- Cu2InAlSeS3 [No. 1]: r2SCAN polaron effective mass mp* (holes) 1.1 m0
- La2ThS5 (lanthanum thorium sulfide) [No. 62]: r2SCAN polaron effective mass mp* (holes) 0.96 m0
- Ca2MgN2 (calcium magnesium nitride) [No. 14]: r2SCAN polaron effective mass mp* (holes) 2.8 m0
- Y2ZrO5 [Pnma]: r2SCAN polaron effective mass mp* (holes) 2.7 m0
- Cd4ZnSe5 [R3m]: r2SCAN+rVV10 and r2SCAN polaron effective mass mp* (holes) 0.85 m0
- pyrite-type ruthenium diselenide: r2SCAN polaron effective mass mp* (holes) 1.6 m0
- KLaSiSe4 [P21]: r2SCAN+rVV10 and r2SCAN polaron effective mass mp* (holes) 1.7 m0
- Ga2GeSe [No. 122]: r2SCAN polaron effective mass mp* (holes) 0.55 m0
- Hf2ZrGeO8 [No. 121]: r2SCAN polaron effective mass mp* (holes) 7.0 m0
- Zr2ON2 [No. 1]: r2SCAN polaron effective mass mp* (holes) 2.7 m0
- AlSiP3 [No. 62]: r2SCAN polaron effective mass mp* (holes) 0.49 m0